formula  symmetry  case  functional  remark  result
zinc telluride (001) covered by lead  -  -  r2SCAN meta-GGA  -  interface energy 0.320 J/m²
P63/mmc ZrNi3(10-10) on P4/nmm BaZrN2(001)  -  -  r²SCAN+rVV10  -  shortest distance across 2.00 Å; interface dipole 3.08 eV
orthorhombic silver thiophosphate (010) with a monoclinic magnesium metagermanate (11-1) overlayer  -  -  r²SCAN+rVV10  -  work of separation 0.656 J/m²; shortest distance across 2.22 Å; interface dipole 1.57 eV
perovskite yttrium scandate (100) with a cubic gadolinium oxide (110) overlayer  -  -  r²SCAN+rVV10  -  work of separation 1.78 J/m²; shortest distance across 2.03 Å; interface dipole -0.891 eV
rhombohedral magnesium titanate (0001)/orthorhombic osmium diphosphide (010) heterostructure  -  -  r²SCAN+rVV10 with HSE06 band edges  -  valence offset (film less substrate) -1.58 eV; conduction offset (film less substrate) 2.31 eV
V4C  I41/amd  partner: Mg(0001), face: (1 0 1)  r²SCAN+rVV10  -  work of adhesion to Mg(0001) by r2SCAN+rVV10 2.75 J/m²
TaV2C  C2221, no. 20  -  r2SCAN meta-GGA  -  net moment 0.0 μB/atom
hexagonal SrCuAs(10-10) with an orthorhombic nickel germanide (001) overlayer  -  -  r²SCAN+rVV10  this method failed a lab check: work of separation  work of separation 1.40 J/m²